DFT results

Fe2ThB2 in I4/mmm by r2SCAN → net magnetic moment μ 0.0 Bohr magnetons per atom
defect chalcopyrite mercury gallium telluride by r2SCAN+rVV10 → net magnetic moment μ 0.0 Bohr magnetons per atom
HfSrN2 in P4/nmm by HSE06 → net magnetic moment μ 0.0 Bohr magnetons per atom
Ga3S4 in Pnnm by r2SCAN → net magnetic moment μ 0.0 Bohr magnetons per atom
Rb3SiF7 in P4/mbm by r2SCAN → net magnetic moment μ 0.0 Bohr magnetons per atom
double perovskite cesium sodium iron chloride in Fm-3m by r2SCAN+rVV10 → net magnetic moment μ 0.0 Bohr magnetons per atom
Nb9CsSe18 in C2/m by r2SCAN → net magnetic moment μ 0.0 Bohr magnetons per atom
KCu2S2 in I4/mmm by PBEsol → net magnetic moment μ 0.0 Bohr magnetons per atom
PtRh3Lu2 in R-3m by PBEsol → net magnetic moment μ 0.0 Bohr magnetons per atom
Hg2GeS4 in P-42m by r2SCAN → net magnetic moment μ 0.0 Bohr magnetons per atom
RhNbB in Pnma by r2SCAN → net magnetic moment μ 0.0 Bohr magnetons per atom
mercurous molybdate in P2/c by r2SCAN → net magnetic moment μ 0.0 Bohr magnetons per atom
Bi3Pd3Cs2 in P-6m2 by r2SCAN+rVV10 → net magnetic moment μ 0.0 Bohr magnetons per atom
SnCsSb in P6_3mc by r2SCAN → net magnetic moment μ 0.0 Bohr magnetons per atom
LiReO4 in C2/m by r2SCAN → net magnetic moment μ 0.0 Bohr magnetons per atom
Li4Zn5Si3 in P3m1 by r2SCAN+rVV10 → net magnetic moment μ 0.0 Bohr magnetons per atom
Al2GaRu2 in I4mm by r2SCAN → net magnetic moment μ 0.0 Bohr magnetons per atom
iron pyrite (FeS2) by r2SCAN → net magnetic moment μ 0.0 Bohr magnetons per atom
CsZnScSe3 in Cmcm by r2SCAN → net magnetic moment μ 0.0 Bohr magnetons per atom
HgAu2 in Cmcm by r2SCAN → net magnetic moment μ 0.0 Bohr magnetons per atom
InCdPt2La in I-4m2 by r2SCAN → net magnetic moment μ 0.0 Bohr magnetons per atom
LuPtGe in Pnma by r2SCAN → net magnetic moment μ 0.0 Bohr magnetons per atom
Ga3InRu2 in C2 by r2SCAN → net magnetic moment μ 0.0 Bohr magnetons per atom
Zr4B2SbTe in P-6m2 by r2SCAN+rVV10 → net magnetic moment μ 0.0 Bohr magnetons per atom